According to r²SCAN molecular dynamics, the recoil ejection of Si from the surface of bare Si(111), with adatoms and rest atoms (2×2) (kick along the outward normal to the Si atom, which has 3 Si-Si bonds to the surface and lies 0.70 Å below the highest atom, 1.54 nm² cell at 0 K, one trajectory after a recoil of 7.681 eV) has a vertical rise Δz of Si at 7.55 fs of 0.54 angstrom, a vertical rise Δz of Si at 16 fs of 1.07 angstrom, a vertical rise Δz of Si at 24.59 fs of 1.51 angstrom, a vertical rise Δz of Si at 38.27 fs of 2.03 angstrom, a vertical rise Δz of Si at 57.26 fs of 2.56 angstrom and a vertical rise Δz of Si at 80.94 fs of 3.05 angstrom.